Computed values

| crystal | symmetry | system | method | calculated energy gap [eV] |
|---|---|---|---|---|
| Ir$_2$Au$_2$Ga$_3$Al$_3$ | Pm, #6 | +1.6% axial strain along [001] at fixed cross-section | DFT-PBE | 0.00 |
| BaSrOSe | P4/mmm, #123 | at p = 2 GPa | DFT-HSE06 | 2.85 |